DFT results

formula & symmetry & system & functional & remark & result \\
\hline
Mo₂W₂S₅Se₃ & Cm, #8 & nanosheet, layer number N = 1 & DFT (LDA) & doubtful & VBM depth below vacuum 5.6 eV \\
GaSbSe₂Te & R3m, #160 & nanosheet, layer number N = 1 & PBE+D3(BJ) & - & E_form -0.2 eV atom⁻¹ \\